Task: estimate the HSE06 result for Mn on Ga's site next to a vacancy of Ga in wurtzite GaN (space group P63mc) (charge +1, spin 2, about C1 symmetry, nucleus: Ga with 4 N at 1.93 to 1.97 Å, 6.1 Å from the atom with the most spin) (remark: a state with opposed spins is lower; the ground state is unsure).
Answer: quadrupole coupling eQVzz/h of ⁶⁹Ga 14.8 MHz, field-gradient asymmetry η 0.16, net spin on the atom (in its Voronoi cell) -0.006 electrons, net s spin on the atom (in its PAW sphere) -0.005 electrons, net p spin on the atom (in its PAW sphere) -0.011 electrons and net d spin on the atom (in its PAW sphere) 0.008 electrons